Calculated properties

At the harmonic transition-state theory on RPBE//rev-vdW-DF2 level, the elementary step HCOOH* → CHOH* + O* on PF$_{3}$-covered Ir(111) with 2.9 preadsorbed PF$_{3}$ per nm² (cell cross-section 1.03 nm^2) shows a log10 of the forward rate constant in s⁻¹ (200 °C) of -1.2, a log10 of the forward rate constant in s⁻¹ (300 °C) of 1.1, a log10 of the forward rate constant in s⁻¹ (400 °C) of 2.7 and a log10 of the backward rate constant in s⁻¹ (300 °C, per site at unit coverages) of 4.9.
At the harmonic transition-state theory on optB88-vdW//rev-vdW-DF2 level, the reaction Ru(C2H5)Cp(CO)2* → RuCp(CO)2* + C2H5* on Ru(0001) precovered with 5.0 C2H5 per nm² (cell cross-section 1.59 nm^2) (remark: the same calculation in rev-vdW-DF2 missed its lab check on clean surfaces' barriers; the layer rearranges into a higher form than its reference, and a lower one may exist; the search may have missed a lower arrangement of the layer; may be too fast, as any rise to the separated fragments isn't counted) shows a log10 of the forward rate constant in s⁻¹ (200 °C) of 6.4, a log10 of the forward rate constant in s⁻¹ (300 °C) of 7.8 and a log10 of the forward rate constant in s⁻¹ (400 °C) of 8.8.
According to harmonic transition-state theory on r2SCAN+rVV10//rev-vdW-DF2, the reaction H2O* → OH* + H* on Mo(321) precovered with 7.2 Br per nm² (1.11 nm² cell) (remark: the same calculation in rev-vdW-DF2 missed its lab check on clean surfaces' barriers) has a log10 of the forward rate constant in s⁻¹ (200 °C) of 8.3, a log10 of the forward rate constant in s⁻¹ (300 °C) of 9.1, a log10 of the forward rate constant in s⁻¹ (400 °C) of 9.6 and a log10 of the backward rate constant in s⁻¹ (300 °C, per site at unit coverages) of -3.1.
According to harmonic transition-state theory on r2SCAN+rVV10//rev-vdW-DF2, the reaction CH* → C* + H* on Rh(211) precovered with 5.6 C per nm² (1.07 nm² cell) (remark: the same calculation in rev-vdW-DF2 missed its lab check on clean surfaces' barriers; the layer rearranges into a lower form than its reference; the layer has a lower arrangement that the search missed; the surface itself rearranges; counts from the reactant's rearranged layer; the slab's lower magnetic state isn't used) has a log10 of the forward rate constant in s⁻¹ (200 °C) of 1.5, a log10 of the forward rate constant in s⁻¹ (300 °C) of 3.6, a log10 of the forward rate constant in s⁻¹ (400 °C) of 5.1 and a log10 of the backward rate constant in s⁻¹ (300 °C, per site at unit coverages) of 5.1.